DFT results

formula; symmetry; system; method; remark; result; lab value
Pb3F5I; Cmc21; under +1.2% shear between [010] and [100]; r2SCAN; doubtful; m_e* 0.91 m_e; -
PdFe; P-3m1; -; LDA; -; "density of states within about 0.2 eV of the Fermi energy 1.086 states/eV per atom; Fermi-surface average of v_F 2.788 10⁵ m/s; spin polarization near E_F -66.95 %; highest spin moment of any atom 2.708 Bohr magnetons"; PdFe (CuAu (L1_0) type, ordered, P4/mmm): ordered moment 2.9 μB (for Fe, extrapolated to 0 K, neutron diffraction and magnetization)
FeNi2O3; P-3m1; under biaxial strain of +1.6% in the (10-10) plane; vdW-DF-C09; not the ground state; volume per atom 9 Å^3/atom; -
Cr2SbTe; P-6m2; under biaxial strain of -2.4% in the (0001) plane; r2SCAN; -; computed E_g 0.0 eV; -